Computed values

According to PBEsol+DMFT, Pt3Ni4Cu [I4/mmm] (at 15 GPa) has a highest long-lived on-site d-electron moment in the paramagnetic (PM) phase of 0.266 μB, a largest unscreened (instantaneous) d-shell local moment of 1.040 μB and a mass enhancement m*/m of 1.615.
According to PBEsol+DMFT, Fe$_2$In [P$\bar{3}$m1] has a highest long-lived on-site d-electron moment in the paramagnetic (PM) phase of 2.175 μB and a largest unscreened (instantaneous) d-shell local moment of 2.517 μB.
At the PBEsol+DMFT level, Ni$_5$Ag$_4$ [I4/mmm] (fixed Pd$_5$Ag$_4$ cell) shows a highest long-lived on-site d-electron moment in the paramagnetic (PM) phase of 0.585 μB, a largest unscreened (instantaneous) d-shell local moment of 1.033 μB and a mass enhancement m*/m of 3.881.
At the PBEsol+DMFT level, Rh$_2$Al$_2$Sn [P$\bar{3}$m1] shows a highest long-lived on-site d-electron moment in the paramagnetic (PM) phase of 0.050 μB, a largest unscreened (instantaneous) d-shell local moment of 1.107 μB and a mass enhancement m*/m of 1.049.